{"compound": "orthorhombic ordered Cd₀.₈Hg₀.₂S", "space_group": "Imm2", "system": "+2% biaxial strain in the (001) plane", "method": "r2SCAN+rVV10", "electron band mass [m_0]": 0.12}
{"compound": "trigonal Ba₃Hf₂O₉Ti", "space_group": "P3̄m1", "method": "PBE", "electron band mass [m_0]": 0.68}
{"compound": "SnTe", "system": "sheet", "method": "PBEsol", "electron band mass [m_0]": 0.09}
{"compound": "orthorhombic GeSeSnTe", "space_group": "Pmn2₁", "method": "vdW-DF-C09", "remark": "doubtful: the gap is so narrow that the bands may be inverted", "electron band mass [m_0]": 0.23}
{"compound": "ferroelectric LiNbO3", "space_group": "R3c", "method": "PBEsol", "remark": "doubtful", "electron band mass [m_0]": 1.31}
{"compound": "tetragonal Ca₂F₆Sr", "space_group": "I4/mmm", "system": "+2% biaxial strain in the (001) plane, other dimensions held", "method": "r2SCAN+D3(BJ)", "electron band mass [m_0]": 0.58}
{"compound": "InGaScAlO6", "space_group": "Cm", "system": "+1.2% biaxial strain in the (001) plane", "method": "BLYP", "electron band mass [m_0]": 0.33}
{"compound": "trigonal ordered MoS₀.₂₅Se₁.₇₅", "space_group": "P3m1", "system": "+1.6% biaxial strain in the (0001) plane, other dimensions held", "method": "optB88-vdW", "electron band mass [m_0]": 0.70}